DFT results

amorphous Si3N4 surface with 4.3 NH2 nm⁻² and 4.3 NH nm⁻², MoO2Cl2 adsorbed on a full inhibitor layer of butylamine (bound by BuNH2 → C4H11N*; 1.7 per nm²), less one molecule per cell,, 10 Pa gas pressure, 1.16 nm² cell by transition-state theory on HSE06-D3(BJ)//r2SCAN+rVV10 (remark: not checked against measurements; one patch of a glass that a learned potential made; the slab has a lower form; with estimated vibrations) → log10 of the equilibrium fractional coverage by the intact molecule, ignoring reactions (400 °C) -0.4
one Ta atom on free-standing monolayer 1H-MoSe2 with two Se vacancies, one in each face and as close as they can be, where it lands by r2SCAN+rVV10 → Bader charge of Ta 0.77 e, Hirshfeld moment of Ta 0.01 μB, net spin moment 1 μB, shortest Ta-Mo distance 2.50 Å, shortest Ta-Se distance 2.92 Å
vapor-phase abstraction reaction of MoO2F2 with hydrogen atoms producing MoO2F and HF by ωB97X-D3(BJ) → reaction entropy at 298 K and 1 bar 53.4 J/(mol K), zero-point contribution to the reaction enthalpy 15.6 kJ/mol
H3PO4-mediated Si–N bond cleavage in the Si(NHSiH3)2F-NHSiH3 cluster model of SiN_x in water, 3 additional explicit water molecules, 1 M etchant, associative pathway, not the lowest path found by r2SCAN-D4/SMD//B3LYP-D4 (remark: this method missed its lab check; ωB97M-V's Si-N barriers are far below those from measured etch rates) → Gibbs energy barrier at 25 °C (largest rise from the reactants or any minimum reached first) 46.4 kJ/mol